Computed values

- molybdenum (Mo), Cr_Mo-V_Mo pair, lowest-energy structure on the migration pathway: DFT (r2SCAN) (remark: a rival form or path lies close; the same calculation in PBEsol missed its lab check) lowest principal value of the elastic dipole (positive if it expands the crystal) -16.7 eV, middle principal value of the elastic dipole (positive if it expands the crystal) -16.7 eV, highest principal value of the elastic dipole (positive if it expands the crystal) -15.2 eV
- the reaction chain-C6* → CCCCC* + C* on Rh(111), chain-C6: a chain of bare carbon atoms: RPBE//rev-vdW-DF2 activation barrier from the adsorbed reactant 1.29 eV
- AsMe3 adsorbed on bare Cu(111), molecular adsorbate, areal density 1.14 nm⁻²: r2SCAN+rVV10 deformation energy of the surface 0.03 eV, deformation energy of the adsorbate 0.07 eV, interaction energy of the deformed adsorbate and surface -1.56 eV, nonlocal dispersion term of the adsorption energy -0.45 eV
- amorphous SiO2 with 4.1 OH per nm², band of the bend of OH bonded to Si (mixed with the motion of the slab's own bonds; antisymmetric Si-O stretch of OH bonded to Si; the 2nd highest in wavenumber of 4 such; 2 modes per cell), 1.5 nm² cell: HSE06-D3(BJ) (remark: not checked against measurements; one small patch, and a learned potential made the glass) infrared intensity (per cell, field normal to the surface) 6.0 km/mol